First-principles data

The (100) surface of LaFeSi (P4/nmm) (10.1 Å film) was studied in r2SCAN+rVV10 (remark: doubtful: it includes the strain energy of another functional's geometry), where its specific surface energy equals 1.66 J/m2. Within rev-vdW-DF2, PtPdS4 (P2/m) is found to have a density of states N(E) averaged over approximately EF ± 0.2 eV of 0.222 states/eV per atom. Neutral Hf on the Ta site (site 1 of 2) in HfTa4C5 (tetratantalum hafnium pentacarbide) (C2/m, No. 12) (30-site supercell) was studied in GGA-PBEsol, where its mean outward NN displacement Δr around the defect equals 0.029 Å and its maximum host-atom displacement Δr_max equals 0.038 Å. Within PET-OMAD-S (machine-learned potential), a Nb dopant on a Ta site (site 3 of 3) in Ta-W-Mo compound Ta3WMo3 (R3m, No. 160) (-2.25% biaxial strain in the (0001) plane, 1/12 doping) is found to have a substitution energy E_sub of 0.16 eV. The (100) facet of tantalum vanadium nitride (TaVN2) (Imm2, No. 44) (slab thickness = 4.3 Å) was studied in GGA-PBE, where its specific surface energy equals 3.26 J/m2. the rhombohedral sodium niobate (11-20) surface (R3c, No. 161) (slab thickness = 10.8 Å) was studied in GGA-PBE, where its electron affinity χ equals 3.98 eV. Within SevenNet-l3i5 (machine-learned potential), the anti-CdI2-type dititanium oxide (11-20) surface (slab thickness = 8.9 Å) is found to have a specific surface energy of 1.40 J/m2. AlBN2 (Cm, No. 8) was studied in r²SCAN, where its computed widest band gap in the vicinity of the Fermi level equals 2.763 eV and its computed energy gap between occupied and unoccupied states equals 2.763 eV.